First-principles data

SrMg₂Bi₂ (P3̄m1, no. 164), (112̄0) face, 9.6 Å slab / GGA-PBE / conduction band minimum below the vacuum level 3.3 eV
PdPtTe2 (Pmmm) / GGA-PBE / electronic DOS in a window of about ±0.4 eV centered on the Fermi energy 0.222 states/eV per atom
IrPdGe (P4/nmm, no. 129), substitutional Bi on the Ge site, sublattice concentration 1/8 / optB88-vdW / electronic DOS in a window of about ±0.4 eV centered on the Fermi energy 0.672 states/eV per atom
ordered InSe₀.₅S₀.₅ (P3̄m1, no. 164), two-dimensional crystal, thickness 1 layer / HSE06@PBE / computed lowest direct bandgap 2.522 eV
NbMo₅ (Cmmm, no. 65) / PET-MAD-S 1.6 (machine-learned potential) / formation energy 0.0 eV atom⁻¹
ordered HgTe₀.₇₅Se₀.₂₅ (P4̄3m, no. 215) / PBE+D4 / formation energy -0.1 eV atom⁻¹
ordered AlP₀.₆As₀.₄ (R3m, no. 160) / GGA-PBE / cell volume per atom 22 Å3/atom
WSiC2 (P3m1), Fe substituting for W, 11.1% Fe / GGA-PBEsol / electronic DOS in a window of about ±0.4 eV centered on the Fermi energy 0.345 states/eV per atom / spin polarization near the Fermi level 1.81 % / net magnetic moment of the simulation cell (spin only) 2.384 μB / largest on-site spin moment 1.727 μB
Ba₂SnTiO₆ (Fm3̄m, no. 225), neutral Ti-on-Ba antisite, periodic cell with 30 atoms / PBE+U / net magnetic moment of the simulation cell (spin only) 2 μB / largest on-site spin moment 1.070 μB
ordered Cs₀.₅Li₁.₅S (P3̄m1, no. 164), substitutional P on the S site, sublattice concentration 1/12 / GGA-PBEsol / computed largest energy gap near the Fermi level 1.746 eV / computed energy gap between occupied and unoccupied states 0.000 eV
NiCu₅ (C2/m, no. 12), (100) face, 8.2 Å slab / LDA / electronic DOS in a window of about ±0.2 eV centered on the Fermi energy 0.445 states/eV per atom
BiSbSeTe₂ (P1, no. 1), neutral Te-on-Bi antisite (next to 1 Se and 5 Te), periodic cell with 30 atoms / PBE+D3(BJ) / avg. 1NN radial relaxation around the defect (+ outward, − inward) -0.006 angstrom / displacement d_max of the most displaced host atom 0.098 angstrom
GeO₂ (P4₃2₁2, no. 96), neutral Ge vacancy defect, periodic cell with 24 atoms / GGA-PBE (remark: doubtful) / largest on-site spin moment 0.583 μB
TiMoSi2 (P21/m) / optB88-vdW / formation energy -0.4 eV atom⁻¹
CuSe₂ (Pnnm, no. 58), neutral Se-on-Cu antisite, Se-rich limit, 24-atom supercell / PET-OMat-S (machine-learned potential) / defect formation enthalpy ΔH_f 1.1 eV
ordered Zr₀.₂Ti₀.₈N (Immm, no. 71), (001) face, 7.6 Å slab / r²SCAN / electronic DOS in a window of about ±0.2 eV centered on the Fermi energy 0.512 states/eV per atom
ordered Si₀.₅Ge₀.₂₅Sn₀.₂₅ (P3m1, no. 156), (112̄0) face, 6.2-Å-thick slab passivated with hydrogen / r²SCAN / conduction band minimum below the vacuum level 3.0 eV
CuPt-ordered In₀.₅Al₀.₅P, substitutional Si on the Al site, sublattice concentration 1/7 / HSE03 / computed energy gap between occupied and unoccupied states 0.000 eV
AuCuSnBi (P3m1, no. 156), (112̄0) face, 8.7 Å slab / GGA-PBEsol / electronic DOS in a window of about ±0.2 eV centered on the Fermi energy 0.439 states/eV per atom
WMoSeTe₃ (P3̄m1, no. 164) / PBE0@PBE (remark: doubtful: the step to a band edge, which was taken from another method's bands, may not hold here) / computed largest energy gap near the Fermi level 1.436 eV / computed energy gap between occupied and unoccupied states 1.436 eV
Pd₃Pt₂NiSi₂Ge (Pm, no. 6) / revTPSS (remark: doubtful: it includes the strain energy of another functional's geometry) / mixing enthalpy with respect to Pm Pd₃Pt₂NiGe₃ and Pm Pd₃Pt₂NiSi₃ -13.23 meV per atom
Mo₂SSe₂Te (P2₁/m, no. 11), two-dimensional crystal, 2-layer slab / GGA-PBE / conduction band minimum below the vacuum level 4.0 eV
ordered HfTe₁.₅S₁.₅, neutral Te vacancy defect (next to 1 S) in a sheet, periodic cell with 32 atoms / WC / electronic DOS in a window of about ±0.4 eV centered on the Fermi energy 0.178 states/eV per atom
Pd₂HgCoO₄ (C2/m, no. 12), (100) face, 17.7 Å slab / LDA / electronic DOS in a window of about ±0.2 eV centered on the Fermi energy 0.648 states/eV per atom